Calculated properties

1. GeBi2Te4 (I-4m2): GGA-PBE a-axis length 6.242 angstrom, c lattice constant 12.29 angstrom, ρ_calc 6.945 g/cm³, average distance from each atom to its closest neighbor 3.062 angstrom [experiment: GeBi2Te4 (hexagonal, R-3m): density = 7.54 g/cm³]